Simulation summary

CaPt6B2 in #191, (10-11)-oriented surface, 10.8 Å thick by PET-OMat-S (machine-learned potential) -> γ_surf 1.47 J/m2